Simulation summary

HfGeO4 in I41/amd by QSGW => calculated band gap 7.61 eV
Be2Si2P3Bi in C2 by HSEsol => calculated band gap 0.93 eV